Calculated properties

crystal, space group, functional, r2SCAN gap without SOC [eV]
C3H10NBr, "P21/m, no. 11", r2SCAN meta-GGA, 5.65